Computed values

Compound	Symmetry	Case	Theory	Remark	Result
LaHfAu2Ga2	P-6m2, no. 187	(11-20)-oriented surface, film thickness 4.4 Å	r2SCAN	-	density of states within about 0.2 eV of the Fermi energy 1.095 states/eV per atom
TiHg	-	film with its surfaces parallel to the (101) planes, ~14 Å thick, outermost Hg replaced by Ag	PBEsol	doubtful	density of states within about 0.2 eV of the Fermi energy 1.098 states/eV per atom; spin polarization near E_F 2.49 %; largest atomic spin magnetic moment 0.880 μB